- 4-atom nickel cluster on the (111) surface of rhodium, energetically preferred 3D or upright adsorption geometry: GGA-PBEsol shortest Ni-Ni distance within the cluster 2.27 Å, shortest distance to a surface Rh atom 2.45 Å, net Bader charge on the cluster 0.41 e, net Hirshfeld spin moment on the cluster 3.0 μB, adhesion energy against the free cluster frozen in this shape (positive if bound) 8.50 eV